Computed values

Task: estimate the GW (G₀W₀@PBEsol) result for cubic HgSn (Pm-3m, no. 221).
Answer: density of states within about 0.2 eV of the Fermi energy 0.424 states/eV per atom and Fermi velocity averaged over the Fermi surface 13.07 10⁵ m/s

Q: What does HSE06 hybrid DFT give for tetragonal LaPdGe2Si (I4mm, no. 107) (-2% biaxial strain in the (100) plane)?
A: The calculated band-gap energy is 0.00 eV.

Task: estimate the HSE06 hybrid DFT result for Rb2YBiS4 (P2/m) (at 4 GPa).
Answer: volume per atom 26.0 Å³/atom

Task: estimate the r2SCAN meta-GGA result for beta-TeO3 (at 4 GPa).
Answer: calculated min. direct gap 2.174 eV

Task: estimate the GGA-PBEsol result for rhombohedral BeHg2ZnTe4 (R3m, no. 160) (+2.4% biaxial strain in the (10-10) plane).
Answer: lowest q = 0 optical phonon frequency ν_opt (minus sign if imaginary) 20.18 1/cm

Q: What does GGA-PBEsol give for rhombohedral Ta2CoAl3 (R-3m, no. 166) (at 10 GPa)?
A: The (ρλ)_c is 10.93 10⁻¹⁶ Ω m².

Task: estimate the PET-OMat-S (machine-learned potential) result for tetragonal CaAuAgGe2 (I-4m2, no. 119).
Answer: volume per atom 21.0 Å³/atom

Q: What does GGA-PBEsol give for Ruddlesden-Popper K3Zn2F7 (remark: without LO-TO splitting)?
A: The ω_max(Γ) is 426 1/cm.

Q: What does r2SCAN+rVV10 give for NiC2N2Se2 (C2/m)?
A: The hole eff. mass (directional harmonic avg.) is 0.655 m0, the ω_max(Γ) of the simulation cell is 2186 1/cm and the largest local magnetic moment (spin contribution) is 1.445 Bohr magnetons.

Task: estimate the PET-OMat-S (machine-learned potential) result for rhombohedral Ga7N3As4 (R3, no. 146).
Answer: C44 48.05 GPa, Poisson's ratio (Hill) 0.239, Vickers hardness (empirical model) 8.406 GPa, longitudinal sound velocity v_l (polycrystalline) 5.398 km s⁻¹, aggregate shear-wave velocity V_S 3.160 km s⁻¹ and Debye temperature Θ_D from the average sound velocity 400.6 K

Q: What does GGA-PBEsol give for rhombohedral YC (R-3m, no. 166) (on the lattice of YB) (remark: without LO-TO splitting)?
A: The ω_max(Γ) is 534 1/cm.

Task: estimate the r2SCAN meta-GGA result for tetragonal In2Ga2BSb5 (I-4m2, no. 119).
Answer: lowest q = 0 optical phonon frequency ν_opt (minus sign if imaginary) 36.39 1/cm

Task: estimate the GGA-PBEsol result for orthorhombic SrZnInGe2 (Imm2, no. 44).
Answer: density of states within about 0.2 eV of the Fermi energy 0.298 states/eV per atom, Hill shear modulus 24.79 GPa, modulus of elasticity (Hill average) 64.76 GPa, Drude plasma energy ħω_p averaged over directions 5.024 eV, orientationally averaged ρλ figure of merit 18.32 10⁻¹⁶ Ω m² and Poisson's ratio (Hill) 0.306

Task: estimate the r2SCAN+rVV10 result for orthorhombic Hf3Mn2In (Cmmm, no. 65) (remark: doubtful: a missing or small moment may come from starting with too little spin, or none).
Answer: volume per atom 17.4 Å³/atom

Q: What does HSE06+D3(BJ) give for rhombohedral ordered InSe0.75S0.25 (R3m, no. 160) (+2% biaxial strain in the (0001) plane, other dimensions held)?
A: The calculated band-gap energy is 0.94 eV.

Q: What does MS2 give for orthorhombic Pb6SSe3Te2 (Pmm2, no. 25)?
A: The hole eff. mass (directional harmonic avg.) is 0.116 m0.